Computed values

[r2SCAN+U] orthorhombic CdMnO3 in Pnma, #62, (001) face: surface energy per unit area = 1.16 J/m²
[r2SCAN+rVV10] monoclinic ordered CdSb0.5As0.5 in P2_1/c, #14, (100) face: surface energy per unit area = 0.56 J/m²
[r2SCAN+rVV10] rhombohedral bismuth antimonide in R3m, #160, (01-12) face: surface energy per unit area = 0.44 J/m²
[r2SCAN+rVV10] orthorhombic LaAcO2Te in Pmmn, #59, (021) face: surface energy per unit area = 0.88 J/m²
[DFT (r2SCAN)] tetragonal BaZnGe3 in I4mm, #107, (101) face: surface energy per unit area = 0.63 J/m²
[r2SCAN+rVV10] LiAlGe6 in P-1, (310) surface: surface energy per unit area = 1.15 J/m²
[DFT (r2SCAN)] Ca7LaPt2 in C2, (010) surface: surface energy per unit area = 0.45 J/m²
[DFT (r2SCAN)] tetragonal Li2Ti3Pt2AuIn3 in I-4m2, #119, (103) face: surface energy per unit area = 1.46 J/m²
[r2SCAN+rVV10] LiMoOBrF4 in P1, (001) surface (remark: may be polar): surface energy per unit area = 0.14 J/m²
[DFT (r2SCAN)] rhombohedral Sr2Mg2Cu3Zn12 in R-3m, #166, (10-14) face: surface energy per unit area = 0.99 J/m²
[r2SCAN+rVV10] rhombohedral LaSbTe3 in R3m, #160, (11-20) face: surface energy per unit area = 0.53 J/m²
[r2SCAN+rVV10] orthorhombic Al3Si10P3 in Pmm2, #25, (100) face (remark: may be polar): surface energy per unit area = 1.58 J/m²
[DFT (r2SCAN)] orthorhombic La9Bi7O16Se8 in Amm2, #38, (013) face: surface energy per unit area = 0.71 J/m²
[DFT (r2SCAN)] monoclinic SrPt3Ga6 in P2_1/m, #11, (10-1) face: surface energy per unit area = 0.87 J/m²
[r2SCAN+rVV10] rhombohedral ordered K0.5Na0.5SnCl3 in R3, #146, (02-21) face: surface energy per unit area = 0.22 J/m²
[DFT (r2SCAN)] triclinic Sc4Ti3O12 in P-1, #2, (01-1) face: surface energy per unit area = 0.94 J/m²
[DFT (r2SCAN)] rhombohedral MgNbO3 in R-3, #148, (10-17) face: surface energy per unit area = 0.75 J/m²
[r2SCAN+U] monoclinic TiNb6V4O14 in C2/c, #15, (10-1) face: surface energy per unit area = 1.79 J/m²
[DFT (r2SCAN)] tetragonal ZnGaAlSiN4 in I-4, #82, (101) face: surface energy per unit area = 2.78 J/m²
[r2SCAN+rVV10] orthorhombic Ti6Ru5OsP6 in Amm2, #38, (120) face: surface energy per unit area = 2.16 J/m²
[DFT-PBEsol] tetragonal Os4AlSi3 in P4/mmm, #123, (111) face: surface energy per unit area = 2.43 J/m²
[DFT (r2SCAN)] half-Heusler TaCoSb, (331) face, spin polarisation off: surface energy per unit area = 1.20 J/m²
[DFT (r2SCAN)] cubic LiMg2Ag in Fm-3m, #225, (210) face: surface energy per unit area = 0.95 J/m²
[DFT (r2SCAN)] Ru2Al4Si in Pnma, (211) surface: surface energy per unit area = 1.50 J/m²
[DFT (r2SCAN)] WC-type niobium nitride, (30-31) face: surface energy per unit area = 2.93 J/m²
[DFT (r2SCAN)] Y4Si3H4Br4F10 in P-1, (1-12) surface (remark: may be polar): surface energy per unit area = 0.40 J/m²
[DFT (r2SCAN)] PdPo in P63/mmc, (11-22) surface: surface energy per unit area = 0.57 J/m²
[r2SCAN+rVV10] tetragonal LaSnS in P4/nmm, #129, (111) face: surface energy per unit area = 0.82 J/m²
[DFT (r2SCAN)] tetragonal Fe2CoRh in P4/mmm, #123, (110) face: surface energy per unit area = 2.34 J/m²
[DFT (r2SCAN)] tetragonal Fe9Al3S16 in P-4m2, #115, (001) face: surface energy per unit area = 0.50 J/m²
[DFT (r2SCAN)] orthorhombic Nb6IrSi in Pmna, #53, (120) face: surface energy per unit area = 2.55 J/m²
[r2SCAN+rVV10] rhombohedral TiGeCl6 in R3, #146, (11-20) face: surface energy per unit area = 0.20 J/m²